Calculated properties

formula  space group  method  result
TaNiRhPt  I-4m2  r2SCAN  average Ta Bader charge 1.64 e; average Ni Bader charge -0.08 e; average Rh Bader charge -0.54 e; average Pt Bader charge -1.01 e
YZrRh  Pnma  r2SCAN  unscreened intraband plasma energy 2.57 eV; smallest eigenvalue of the unscreened plasma frequency tensor 2.16 eV; lowest plasmon frequency 12.96 eV; solar absorptance of an opaque sample 48 %; visible transmittance T_vis at a film thickness of 10 nm 30 %; width of the energy range where the principal components of Re ε differ in sign 0.00 eV